{"compound": "A-type lanthana", "system": "O vacancy defect, charge -1, spin 1/2, on the O site with 6 La at a mean 2.73 Å, about C3v symmetry, nucleus: La with 7 O at 2.37 to 2.82 Å, with the most spin, mean of 3 alike", "method": "r²SCAN on HSE06 geometries", "remark": "hardly checked against measurements for such a metal; this charge is never the stable one; the defect's images may have set the spin's place; the orbital term is left out, and may be large; the isotropic part lacks core polarization", "¹³⁹La isotropic hyperfine coupling constant [MHz]": -2.22, "lanthanum-139 axial hyperfine parameter b (with A∥ = a + 2b) [MHz]": 4.40}